Simulation summary

## Si(100)-2×1 slab with one OH on every dimer atom on one side of the row and one H on every dimer atom on the other, reaction O-H* + SiH2Cl2 → O-SiH2Cl* + HCl (first ligand exchange), 1.18 nm² cell
HSE06-D3(BJ)//r²SCAN+rVV10 with a ωB97M-V cluster correction results
remark: r2SCAN+rVV10 missed its lab check on barriers
transition-state energy above the adsorbed reactants: 0.50 eV
barrier height measured from the separated reactants: -0.07 eV
reverse barrier height measured from the adsorbed product state: 0.64 eV
effective activation barrier E_eff (maximum height of any state above any preceding state, desorption included): 0.50 eV

## reaction Mo(N(CH3)2)4* → Mo(N(CH3)2)3* + N(CH3)2* on Mo(110) precovered with 3.4 N(CH3)2 per nm², 1.75 nm² cell
r²SCAN+rVV10//rev-vdW-DF2 results
remark: the same calculation in rev-vdW-DF2 missed its lab check on clean surfaces' barriers
intrinsic activation energy of the surface step, from the adsorbed reactant: 0.36 eV
saddle-point energy with respect to the gaseous reactant: -0.91 eV
transition-state destabilisation relative to the clean surface, both energies referenced to the gas (positive = less stable): 3.44 eV

## gaseous TaHCp2
ωB97X-D3(BJ) results
magnitude of the dipole moment: 1.90 D

## a-HfO2 (6.7 OH/nm²), Mo atom (in Cl4MoO; bonded to O and 4 Cl, and to O of the surface) of reacted MoOCl4 (split into Cl3MoO (on O) and Cl (on Hf)), coverage 0.84 per nm²
r²SCAN on r²SCAN+rVV10 geometries results
remark: one small patch, and a learned potential made the glass; other products may be lower; less sure, as electrons probably drifted into a level that the hole pulls down
Mo Bader charge (core-hole state, incl. hole charge): 2.13 e
ΔN_Bader of the adsorbate (core-hole state minus ground state, overestimates charge transfer): 0.45